First-principles data

compound; case; theory; remark; shortest bond length Si-Si [Å]; longest bond length Si-Si [Å]; bond length Si-Ga (to the adsorbate) [Å]
clean Si(100)-p(2×2) surface with asymmetric dimers; "surface Si atom (bonded to 3 Si, and to Ga of the adsorbate; 0.1 Å below the adsorbate-free surface's top heavy atom) beside intact adsorbed GaMe3, coverage 0.85 per nm²"; r2SCAN+rVV10; at best metastable, as a reacted form is lower; 2.32; 2.38; 2.65